Simulation summary

When an O vacancy (charge +2; 0.5 Å into the amorphous Al2O3 from the interface; nearest its centre are O at 1.6 Å, Al at 1.8 Å and O at 2.1 Å) in a stack of amorphous Al2O3 on an amorphous SiO2 substrate is calculated with PBEsol on HSE06 geometries (remark: atoms' shifts narrowly missed their lab check; one small model of the interface; includes a wider rearrangement of the stack), the initial-state ΔBE(O 1s) due to the defect (single atom, lower ΔBE of 2 site types 3.5 Å from defect center) is 0.63 eV, the defect-induced initial-state O 1s binding-energy shift for one atom 3.5 Å from the defect center (higher-valued of 2 site types at that distance) is 0.96 eV, the initial-state ΔBE(Al 2p) due to the defect (single atom, lower ΔBE of 2 site types 3.7 Å from defect center) is 0.02 eV, the defect-induced initial-state Al 2p binding-energy shift for one atom 3.7 Å from the defect center (higher-valued of 2 site types at that distance) is 1.16 eV and the initial-state contribution to the defect-induced O 1s binding-energy shift of an atom 3.7 Å from the defect's center is -0.19 eV. When a Ga vacancy with added 3 H (charge 0; 2.5 Å into the amorphous InGa3Zn2O8 from the interface; nearest its centre are H at 1.0 Å, O at 1.2 Å and H at 1.4 Å) in a stack of amorphous HfO2 on an amorphous InGa3Zn2O8 substrate is calculated with PBEsol on HSE06 geometries (remark: atoms' shifts narrowly missed their lab check; one small model of the interface), the initial-state contribution to the defect-induced O 1s binding-energy shift of an atom 4.3 Å from the defect's center is 0.01 eV and the initial-state contribution to the defect-induced Zn 2p binding-energy shift of an atom 4.6 Å from the defect's center is 0.13 eV. We ran PBEsol on HSE06 geometries on an O vacancy with added N (charge +5; 1.9 Å into the amorphous InGaZnO4 from the interface; nearest its centre are N at 0.0 Å, O at 1.2 Å and O at 1.3 Å) in a stack of amorphous Al2O3 on an amorphous InGaZnO4 substrate (remark: atoms' shifts narrowly missed their lab check; one small model of the interface; includes a wider rearrangement of the stack; an unsure alignment; atoms move off their sites; the passivant doesn't stay bonded at the defect) and found that its initial-state contribution to the defect-induced O 1s binding-energy shift of an atom 1.2 Å from the defect's center is 3.87 eV, its initial-state contribution to the defect-induced O 1s binding-energy shift of an atom 1.3 Å from the defect's center is 3.60 eV, its initial-state contribution to the defect-induced In 3d binding-energy shift of an atom 2.8 Å from the defect's center is 1.14 eV, its initial-state ΔBE(O 1s) due to the defect (single atom, lower ΔBE of 2 site types 2.8 Å from defect center) is 0.73 eV, its defect-induced initial-state O 1s binding-energy shift for one atom 2.8 Å from the defect center (higher-valued of 2 site types at that distance) is 0.84 eV and its initial-state contribution to the defect-induced Zn 2p binding-energy shift of an atom 2.8 Å from the defect's center is 0.58 eV. We ran PBEsol on HSE06 geometries on In on Si's site with added H (charge 0; 3.2 Å into the Si from the interface; nearest its centre are H at 1.0 Å, In at 1.0 Å and Si at 2.3 Å) in a stack of SiO2 on Si(001) (remark: atoms' shifts narrowly missed their lab check; one small model of the interface) and found that its initial-state contribution to the defect-induced O 1s binding-energy shift of an atom 4.5 Å from the defect's center is 0.16 eV, its initial-state ΔBE(Si 2p) due to the defect (single atom, lower ΔBE of 2 site types 4.5 Å from defect center) is 0.00 eV and its defect-induced initial-state Si 2p binding-energy shift for one atom 4.5 Å from the defect center (higher-valued of 2 site types at that distance) is 0.07 eV. When an O vacancy (charge 0; 4.5 Å into the orthorhombic Hf0.5Zr0.5O2 from the interface; nearest its centre are Hf at 2.1 Å, Zr at 2.1 Å and Hf at 2.3 Å) in a stack of orthorhombic Hf0.5Zr0.5O2(100) slab supported on non-crystalline SiO2 is calculated with PBEsol on HSE06 geometries (remark: atoms' shifts narrowly missed their lab check; one small model of the interface; the alloy is an ordered stand-in), the defect-induced ΔEB(O 1s) (initial state, averaged over 2 atoms 2.8 Å from the defect center, higher of 2 distinct values there) is 0.11 eV, the initial-state contribution to the defect-induced O 1s binding-energy shift of an atom 3.0 Å from the defect's center is 0.03 eV, the initial-state contribution to the defect-induced Zr 3d binding-energy shift of an atom 3.1 Å from the defect's center is -0.09 eV, the initial-state contribution to the defect-induced O 1s binding-energy shift of an atom 3.2 Å from the defect's center is 0.01 eV, the initial-state contribution to the defect-induced O 1s binding-energy shift of an atom 3.4 Å from the defect's center is -0.01 eV and the initial-state contribution to the defect-induced Zr 3d binding-energy shift of an atom 3.4 Å from the defect's center is -0.03 eV.